Calculations on La7Sc (space group P-6m2, no. 187) with r2SCAN yield a density of states within about 0.4 eV of the Fermi level of 1.686 states/eV per atom and a highest zone-centre vibration of the computed cell of 118.0 cm⁻¹.